Simulation summary

PbB₂GeO₆ [R-3]
functional: MACE-MPA-0 (machine-learned potential)
volume: 11.4 Å³/atom

Pb₇Sn₃ [C2/m]
functional: LDA (VWN)
density of states within about 0.2 eV of the Fermi level: 0.495 states/eV per atom